Computed values

Within r²SCAN+rVV10, ordered SrSe$_{0.75}$S$_{0.25}$ (R$\bar{3}$m) is found to have a volume per atom of 29.6 Å^3/atom.